| Compound | Space group | Case | Method | Remark | Result |
|---|---|---|---|---|---|
| monoclinic ZrO2 | P21/c | F on O's site next to Si on Zr's site, charge 0, spin 1/2, on the O site with 4 Zr at a mean 2.21 Å, about C1 symmetry, nucleus: O with 1 Si at 1.67 Å and 2 Zr at 2.13 to 2.20 Å, 1.67 Å from the atom with the most spin | PBEsol on HSE06 geometries | this charge is never the stable one | ¹⁷O isotropic hyperfine coupling constant -51.7 MHz; axial component of the ¹⁷O hyperfine tensor, (A∥ − A_iso)/2 -9.53 MHz; quadrupolar coupling constant χ of oxygen-17 -2.65 MHz; net spin within the atom's Voronoi cell 0.061 electrons |
| α-quartz silicon(IV) oxide | - | Os-for-Si substitution (OsSi), charge -1, spin 3/2, about C2 symmetry, nucleus: O with 2 Si at 1.61 to 1.63 Å, 3.47 Å from the atom with the most spin, mean of 2 alike | PBEsol on HSE06 geometries | - | ¹⁷O isotropic hyperfine coupling constant 0.62 MHz; axial component of the ¹⁷O hyperfine tensor, (A∥ − A_iso)/2 -0.21 MHz; quadrupolar coupling constant χ of oxygen-17 -5.51 MHz; net spin within the atom's Voronoi cell 0.001 electrons |
| hafnon (hafnium(IV) silicate) | - | Zn-for-Hf substitution (ZnHf), charge -1, spin 1/2, about Cs symmetry, nucleus: O with 1 Si at 1.61 Å and 2 Hf at 2.12 to 2.25 Å, 2.67 Å from the atom with the most spin, mean of 2 alike | PBEsol on HSE06 geometries | this charge is never the stable one | ¹⁷O isotropic hyperfine coupling constant 0.00 MHz; axial component of the ¹⁷O hyperfine tensor, (A∥ − A_iso)/2 -5.45 MHz; quadrupolar coupling constant χ of oxygen-17 -2.06 MHz; net spin within the atom's Voronoi cell 0.033 electrons |
| sapphire (aluminum(III) oxide) | - | C-for-Al substitution complexed with a Si-for-Al substitution (CAl–SiAl), charge +1, spin 1/2, about C3 symmetry, nucleus: O with 4 Al at 1.84 to 1.96 Å, 2.57 Å from the atom with the most spin, mean of 3 alike | r²SCAN on HSE06 geometries | in a test radical the isotropic part was over 25% off the all-electron value | ¹⁷O isotropic hyperfine coupling constant -7.93 MHz; axial component of the ¹⁷O hyperfine tensor, (A∥ − A_iso)/2 -2.98 MHz |
| rutile GeO2 | P42/mnm | vacancy of O next to a vacancy of O, charge +1, spin 1/2, about C2h symmetry, nucleus: O with 3 Ge at 1.85 to 1.95 Å, 3.14 Å from the atom with the most spin, mean of 4 alike | r²SCAN on HSE06 geometries | in a test radical the isotropic part was over 25% off the all-electron value | ¹⁷O isotropic hyperfine coupling constant -12.7 MHz; axial component of the ¹⁷O hyperfine tensor, (A∥ − A_iso)/2 -2.19 MHz |
| MgO (magnesium monoxide) | Fm-3m | Ti-for-Mg substitution (TiMg), charge 0, spin 1, about C2h symmetry, nucleus: O with 5 Mg at 2.07 to 2.12 Å and 1 Ti at 2.14 Å, 2.14 Å from the atom with the most spin, mean of 4 alike | DD-PBE0 on HSE06 geometries | - | ¹⁷O isotropic hyperfine coupling constant 1.06 MHz; axial component of the ¹⁷O hyperfine tensor, (A∥ − A_iso)/2 -1.78 MHz; quadrupolar coupling constant χ of oxygen-17 0.46 MHz; net spin within the atom's Voronoi cell 0.034 electrons |
| HfO2 (hafnium(IV) oxide) | Pca2_1 | N-for-O substitution complexed with a Si-for-Hf substitution (NO–SiHf), charge 0, spin 1/2, on the O site with 3 Hf at a mean 2.10 Å, about C1 symmetry, nucleus: O with 1 Si at 1.97 Å and 3 Hf at 2.14 to 2.30 Å, 2.64 Å from the atom with the most spin | HSE06 | this charge is never the stable one; the electron may be partly the host's own | ¹⁷O isotropic hyperfine coupling constant -8.62 MHz; axial component of the ¹⁷O hyperfine tensor, (A∥ − A_iso)/2 -4.15 MHz; quadrupolar coupling constant χ of oxygen-17 -1.80 MHz; η_EFG 0.61; net spin within the atom's Voronoi cell 0.023 electrons; local s-channel spin population (PAW-sphere projection) 0.001 electrons |
| HfZrO4 (hafnium zirconate) | Pc | Y-for-Hf substitution complexed with H in an interstitial position (Y_Hf–H_i), polar orthorhombic phase, Hf and Zr in alternate (001) planes, charge +1, spin 1/2, about C1 symmetry, nucleus: O with 2 Zr at 2.11 to 2.16 Å, 1 O at 2.34 Å and 1 Y at 2.38 Å, with the most spin | PBEsol on HSE06 geometries | - | ¹⁷O isotropic hyperfine coupling constant -26.7 MHz; axial component of the ¹⁷O hyperfine tensor, (A∥ − A_iso)/2 -68.2 MHz; quadrupolar coupling constant χ of oxygen-17 -6.92 MHz; net spin within the atom's Voronoi cell 0.451 electrons |
| rutile titanium(IV) oxide | - | F-for-O substitution complexed with a F-for-O substitution (FO–FO), charge 0, spin 1, about C2 symmetry, nucleus: O with 3 Ti at 1.87 to 2.02 Å, 2.02 Å from the atom with the most spin, mean of 2 alike | HSE06 | - | ¹⁷O isotropic hyperfine coupling constant 3.06 MHz; axial component of the ¹⁷O hyperfine tensor, (A∥ − A_iso)/2 -1.32 MHz; net spin within the atom's Voronoi cell 0.015 electrons; local s-channel spin population (PAW-sphere projection) -0.001 electrons; p contribution to the site's PAW-sphere spin magnetisation -0.008 electrons |
| β-gallium sesquioxide | C2/m | Fe-for-Ga substitution complexed with a Zn-for-Ga substitution (FeGa–ZnGa), charge +2, spin 3, on the Ga site with 4 O at a mean 1.84 Å and the Ga site with 6 O at a mean 2.00 Å, about C1 symmetry, nucleus: O with 3 Ga at 1.86 to 2.02 Å, 6.53 Å from the atom with the most spin | HSE06 | the ground state is unsure | ¹⁷O isotropic hyperfine coupling constant -8.48 MHz; axial component of the ¹⁷O hyperfine tensor, (A∥ − A_iso)/2 -6.30 MHz; quadrupolar coupling constant χ of oxygen-17 1.43 MHz; η_EFG 0.10; net spin within the atom's Voronoi cell 0.222 electrons; local s-channel spin population (PAW-sphere projection) 0.008 electrons |
| cubic yttrium sesquioxide | - | Ge-for-Y substitution complexed with a Zr-for-Y substitution (GeY–ZrY), charge +1, spin 1/2, on the Y site with 6 O at a mean 2.28 Å and the Y site with 6 O at a mean 2.28 Å, about C1 symmetry, nucleus: O with 1 Zr at 2.00 Å and 2 Y at 2.21 to 2.30 Å, 3.04 Å from the atom with the most spin | PBEsol on HSE06 geometries | this charge is never the stable one | ¹⁷O isotropic hyperfine coupling constant -25.7 MHz; axial component of the ¹⁷O hyperfine tensor, (A∥ − A_iso)/2 -5.55 MHz; net spin within the atom's Voronoi cell 0.053 electrons |
| rutile tin(IV) oxide | - | Co-for-Sn substitution (CoSn), charge 0, spin 1/2, about D2h symmetry, nucleus: O with 1 Co at 1.92 Å and 2 Sn at 2.11 Å, 1.92 Å from the atom with the most spin, mean of 2 alike | r²SCAN on HSE06 geometries | in a test radical the isotropic part was over 25% off the all-electron value | ¹⁷O isotropic hyperfine coupling constant -5.19 MHz; axial component of the ¹⁷O hyperfine tensor, (A∥ − A_iso)/2 -12.9 MHz |